{"formula": "bixbyite In2O3", "sg": "Ia-3", "case": "Ti on In's site next to interstitial O, charge 0, spin 1/2, on the In site with 6 O at a mean 2.19 Å, about C1 symmetry, nucleus: In with 6 O at 2.12 to 2.20 Å, 3.76 Å from the atom with the most spin", "xc": "PBEsol on HSE06 geometries", "remark": "this charge is never the stable one", "quadrupole coupling eQVzz/h of ¹¹⁵In [MHz]": 119, "net spin on the atom (in its Voronoi cell) [electrons]": 0.001}
{"formula": "InGaZnO₄", "sg": "P2/m, monoclinic", "case": "(N_O + V_O) complex, Ga and Zn ordered in rows, charge 0, spin 1/2, on the O site with 2 Ga and 2 Zn at a mean 1.99 Å and the O site with 2 Ga and 2 Zn at a mean 2.03 Å, about C1 symmetry, nucleus: In with 6 O at 2.16 to 2.24 Å, 4.85 Å from the atom with the most spin", "xc": "r2SCAN on HSE06 geometries", "remark": "this charge is never the stable one", "quadrupole coupling eQVzz/h of ¹¹⁵In [MHz]": 178, "net spin on the atom (in its Voronoi cell) [electrons]": 0.002}
{"formula": "monoclinic HfO2", "sg": "P21/c", "case": "In on Hf's site next to a vacancy of O, charge 0, spin 1/2, on the O site with 3 Hf at a mean 2.08 Å, about C1 symmetry, nucleus: In with 5 O at 2.12 to 2.32 Å, part of the defect and with the most spin", "xc": "hybrid DFT (HSE06)", "remark": "this charge is never the stable one", "quadrupole coupling eQVzz/h of ¹¹⁵In [MHz]": -132, "field-gradient asymmetry η": 0.79, "net spin on the atom (in its Voronoi cell) [electrons]": 0.330, "net s spin on the atom (in its PAW sphere) [electrons]": 0.104, "net p spin on the atom (in its PAW sphere) [electrons]": 0.060, "net d spin on the atom (in its PAW sphere) [electrons]": 0.015}